Computed values

We ran BEEF-vdW, with its ensemble's spread on Heusler Ni₂NbGa and found that its E_f is -0.33 eV per atom.